First-principles data

- zinc-blende CuBr: optB88-vdW single-crystal elastic constant C33 53.5 GPa, single-crystal elastic constant C44 15.4 GPa, single-crystal elastic constant C66 15.4 GPa [lab value: C44 14.7 GPa]
- FeOCl [Pmmn, orthorhombic]: HSE06+D3 single-crystal elastic constant C33 29.7 GPa, single-crystal elastic constant C44 11.7 GPa, single-crystal elastic constant C66 61.2 GPa
- spherocobaltite (CoCO3): r2SCANh single-crystal elastic constant C33 166 GPa, single-crystal elastic constant C44 56.2 GPa, single-crystal elastic constant C66 78.0 GPa
- TmZn [Pm-3m]: revPBE single-crystal elastic constant C33 91.7 GPa, single-crystal elastic constant C44 46.3 GPa, single-crystal elastic constant C66 46.3 GPa [lab value: C44 52.2 GPa (300 K)]